Simulation summary

| compound | space group | case | functional | remark | result |
|---|---|---|---|---|---|
| TiSi<sub>39</sub>C<sub>40</sub> | #6 | (001) face | DFT (r2SCAN) | may be polar | specific surface energy 3.87 J/m2 |
| iron nickel boride (FeNiB<sub>2</sub>) | #26 | double counting: fixed, bands: r2scan, kelvin: 600 | r²SCAN+DMFT at 600 K with a fixed double counting, paramagnetic, with an assumed rate for phonons | with mostly assumed scattering | ρ<sub>DMFT</sub>(600 K) 209 μΩ cm |
| monoclinic gallium telluride | - | - | r²SCAN+rVV10 | - | magnetic moment 0.00 μB per atom |
| Ba<sub>3</sub>La<sub>2</sub>Ge<sub>2</sub>S<sub>4</sub> | #166 | - | r²SCAN+rVV10 | - | bulk modulus B<sub>0</sub> 59 GPa |